Calculated properties

Q: What does mBEEF give for PdAgGa2 (P4/mmm)?
A: The density of states within about 0.2 eV of the Fermi level is 0.260 states/eV per atom.

Q: What does LDA give for InB4NP4 (R3m) (on the lattice of GaB4NP4)?
A: The density of states within about 0.2 eV of the Fermi level is 0.237 states/eV per atom.

Task: estimate the LDA result for Fe3Pt2Pd3 (P-4m2) (+4.5% biaxial strain parallel to (001)).
Answer: density of states within about 0.2 eV of the Fermi level 0.979 states/eV per atom, spin polarisation near the Fermi level -43.17 % and largest spin moment on one atom 3.003 μB

Task: estimate the PBEsol result for GdCoAl5 (P4/mmm).
Answer: density of states within about 0.2 eV of the Fermi level 0.305 states/eV per atom, spin polarisation near the Fermi level -11.25 %, shear modulus (Hill average) 74.49 GPa, Young's modulus (Hill average) 178.3 GPa, elastic constant C11 205.0 GPa and elastic constant C12 43.11 GPa

Task: estimate the WC result for Mg3La3RuPd2 (P-62m).
Answer: density of states within about 0.2 eV of the Fermi level 0.704 states/eV per atom

Q: What does r²SCAN give for BaGdS2 (R-3m)?
A: The density of states within about 0.2 eV of the Fermi level is 0.391 states/eV per atom, the mean Fermi velocity is 5.858 10⁵ m/s, the spin polarisation near the Fermi level is -8.98 % and the largest spin moment on one atom is 6.802 μB.

Task: estimate the r²SCAN result for VCr2CoRh4 (I4/mmm) (at 1.5 GPa) (remark: doubtful).
Answer: density of states within about 0.2 eV of the Fermi level 1.043 states/eV per atom, spin polarisation near the Fermi level 3.59 % and largest spin moment on one atom 2.627 μB

Task: estimate the PBEsol result for In3N2As (I-4m2).
Answer: density of states within about 0.2 eV of the Fermi level 0.180 states/eV per atom, shear modulus (Hill average) 26.99 GPa, Young's modulus (Hill average) 74.11 GPa, elastic constant C11 134.6 GPa, elastic constant C12 79.12 GPa and elastic constant C13 85.90 GPa

Q: What does PBEsol give for Nb2TaMo6 (C2/m)?
A: The density of states within about 0.2 eV of the Fermi level is 0.498 states/eV per atom.

Q: What does r²SCAN give for PtZn2Sn (P63/mmc) (remark: doubtful: the k-mesh, or the interpolation on it, may be too coarse)?
A: The density of states within about 0.2 eV of the Fermi level is 0.211 states/eV per atom.

Q: What does r²SCAN give for Mn3Ga (Pmm2) (pressure: 4 GPa)?
A: The density of states within about 0.2 eV of the Fermi level is 0.698 states/eV per atom, the mean Fermi velocity is 3.198 10⁵ m/s, the spin polarisation near the Fermi level is -41.64 %, the largest spin moment on one atom is 3.573 μB and the enthalpy relative to the P63/mmc structure is 80.35 meV/atom.
Experimentally, Mn3Ga (D0_22, I4/mmm) at ambient pressure has an ordered moment of 3.29 μB (for Mn, 2b site, total magnitude, tilted 21 deg from c-axis, neutron diffraction).

Task: estimate the optPBE-vdW result for NaCa2Ga4 (Immm) (-2.25% biaxial strain parallel to (100)).
Answer: density of states within about 0.2 eV of the Fermi level 0.543 states/eV per atom